Simulation summary

- SrAgP [P63/mmc]: HSE06 computed electronic band gap 0.44 eV
- Li3Nd2ErSe2S4 [No. 164], start: r²SCAN: GW (G₀W₀@r2SCAN) (remark: 4f levels left out) computed electronic band gap 3.04 eV
- Cu2SiSe2S [No. 9]: HSE06 computed electronic band gap 1.84 eV
- PbS (lead sulfide) [No. 62]: HSE06 computed electronic band gap 1.69 eV; vs measured: PbS (Fm-3m): band gap 0.41 eV (direct)
- Zr-Au compound Zr2Au [No. 139]: PBE computed electronic band gap 0.00 eV
- In3SbSeS2 [No. 25]: HSE06 computed electronic band gap 0.93 eV
- Hg2Fe3O2F7 [C2/m]: PBE+U computed electronic band gap 1.46 eV
- BaAc2Ge2O8 [No. 166]: HSE06 computed electronic band gap 5.85 eV